First-principles data

- monoclinic Ga2O3, missing Ga atom next to a Hf-for-Ga substitution, 4-fold O-coordinated Ga site (mean distance 1.84 Å) and 4-fold O-coordinated Ga site (mean distance 1.84 Å), total magnetic moment 1 μB for q = -1 and 0 μB for q = -2, metastable configuration for q = -1: HISS (remark: it has rearranged away from the named sites; one charge is never the lowest (negative U); such values missed their lab check) E(q = -1, Req of q = -2) − E(q = -1, Req of q = -1) 1.43 eV, HR factor, q = -1, starting at the q = -2 geometry 36, effective vibrational quantum ħΩ at charge -1 along the generalized coordinate Q between charge states -1 and -2 35 meV, E(q = -2, Req of q = -1) − E(q = -2, Req of q = -2) 1.52 eV, HR factor, q = -2, starting at the q = -1 geometry 36, effective vibrational quantum ħΩ at charge -2 along the generalized coordinate Q between charge states -1 and -2 38 meV